Sc8AgGa2 (C2/m), (110) surface, 8.9 Å film by PBEsol → work function 3.25 eV
In5Ga3Te4Se4 (#8), isolated sheet, 2-layer by PET-MAD-S 1.6+D3(BJ) (machine-learned potential) → cleavage energy 0.34 J/m²